{"formula": "Ag9Cu", "sg": "P4/m", "xc": "LDA", "calculated band gap [eV]": 0.00}
{"formula": "GaAlSe2", "sg": "I4/mcm", "case": "+1% isotropic strain within the (001) plane", "xc": "HSE06", "cell parameter a [Å]": 7.893, "cell parameter along the c axis [Å]": 6.189, "mass density [g/cm³]": 4.387, "average nearest-neighbor distance [Å]": 2.576, "shortest Al nearest-neighbour distance [Å]": 2.403, "d_max from Al to its first coordination shell [Å]": 2.403}